DFT results

formula, symmetry, functional, optical reflectivity R at 450 nm [%], optical reflectivity R at 550 nm [%], optical reflectivity R at 633 nm [%], optical reflectivity R at 650 nm [%]
hexagonal Sc₃PtIn₃Sn₂, "P6̄2m, no. 189", r2SCAN, 55, 45, 52, 53
tetragonal YPd₂Ge₂, "I4/mmm, no. 139", r2SCAN, 39, 43, 55, 56
trigonal ScZrZn₂Ga₂, "P3̄m1, no. 164", r2SCAN, 43, 48, 50, 50
tetragonal Ba₂CuGa₃Sn₄, "P4̄m2, no. 115", r2SCAN, 58, 58, 58, 58
rhombohedral Mg₃Ir₂In₂, "R3̄m, no. 166", r2SCAN, 48, 56, 58, 58
rhombohedral Zn₂Ga₆Al₃, "R3̄m, no. 166", r2SCAN, 90, 90, 91, 91
orthorhombic SrMg₄Pd, "Pmma, no. 51", r2SCAN, 71, 69, 66, 66
monoclinic La₈Al₂Si, "C2/m, no. 12", r2SCAN, 62, 63, 63, 63
tetragonal MgNi₇P₂, "I4/mmm, no. 139", r2SCAN, 53, 58, 61, 61
orthorhombic Sc₂Rh₅In, "Pbam, no. 55", r2SCAN, 57, 53, 49, 47
YbIr3B2, P6/mmm, r2SCAN, 45, 46, 46, 45
tetragonal NdFe₄Al₈, "I4/mmm, no. 139", r2SCAN, 48, 48, 53, 53
monoclinic Sc₂Zr₃TaN₆, "C2/m, no. 12", r2SCAN, 66, 87, 90, 91
monoclinic Pd₈CuZn₂, "C2/m, no. 12", r2SCAN, 57, 62, 65, 65
tetragonal CaPd₂Ag, "P4/mmm, no. 123", r2SCAN, 44, 48, 52, 53
orthorhombic Lu₂Ni₂Al, "Immm, no. 71", r2SCAN, 50, 53, 56, 57
tetragonal Ca₂CuIn₆Sn₂, "P4/mmm, no. 123", r2SCAN, 77, 77, 75, 75
rhombohedral Ti₃Pd₄, "R3̄, no. 148", r2SCAN, 45, 50, 49, 49
orthorhombic Cu₅Si, "Cmmm, no. 65", r2SCAN, 48, 58, 74, 79
Hf2ZnC, R3m, r2SCAN, 34, 40, 54, 53
monoclinic ScRuAl₂, "P2₁/m, no. 11", r2SCAN, 51, 51, 54, 55
tetragonal PdCu₃Al₄, "P4/mmm, no. 123", r2SCAN, 67, 71, 69, 69
orthorhombic YbPtAl, "Pnma, no. 62", r2SCAN, 53, 50, 60, 62
Sc6RuBi2, P-62m, r2SCAN, 45, 38, 38, 39